| compound | symmetry | theory | transverse speed of sound in a polycrystal [km/s] | elastic Debye temperature [K] |
|---|---|---|---|---|
| Ti2GeO6 | C2 | rigid-ion Morse (force field) | 2.663 | 337.1 |
| TiGeN2O | Cc | MACE-MPA-0 (machine-learned potential) | 3.067 | 404.4 |
| monoclinic Fe3Pt6NiAg2 | C2/m | MACE-MPA-0 (machine-learned potential) | 2.223 | 302.4 |
| monoclinic Na3AgSb4Se7S | Cm | PET-OMat-S (machine-learned potential) | 1.746 | 193.0 |